When LuBiAl2O6 in P4/mmm is calculated with GGA-PBEsol, the electron effective mass is 0.32 m₀.
When Sr$_3$Hf$_2$SnO$_9$ in P4/mmm, No. 123 (at 2.5 GPa) is calculated with GGA-PBE, the electron effective mass is 0.42 m₀.
When SnGe$_2$O$_6$ in C2, No. 5 (under biaxial strain of +2.4% in the (001) plane) is calculated with TPSS, the electron effective mass is 0.43 m₀.
When WMoSe$_4$ in P$\bar{6}$m2, No. 187 is calculated with rev-vdW-DF2, the electron effective mass is 0.53 m₀.